{"formula": "slab model of the orthorhombic Pca21 ZrO2 (101) surface (free-standing, 8 cation layers)", "case": "polar axis c, at +3% biaxial strain, bare", "xc": "one-shot HSE06 on r²SCAN+rVV10 orbitals and geometries", "remark": "not checked against measurements; it may have no barrier to the lower form; only metastable; the k-mesh can miss a band edge", "ionization energy (IE) of the surface toward which the polarization points [eV]": 6.18, "ionisation energy at the polarisation's negative face [eV]": 7.07, "electron affinity of the positive polar surface [eV]": 1.47, "electron affinity of the negative polar surface [eV]": 2.35, "theoretical E_gap (counting any surface states) [eV]": 4.71}
{"formula": "slab model of the orthorhombic Pca21 HfO2 (001) surface (free-standing, 2 cation layers)", "case": "polar axis c, with 1 × (OH⁻ added on the positive face and H⁺ added on the negative face) per 26 Å² cell", "xc": "r²SCAN+rVV10", "remark": "the same calculation in HSE06 missed its lab check; sensitive to the arrangement of H; the k-mesh can miss a band edge", "ionisation energy I from bulk Ev at the surface with positive bound charge [eV]": 7.04, "ionization energy from the bulk VBM at the negative polar surface [eV]": 6.72}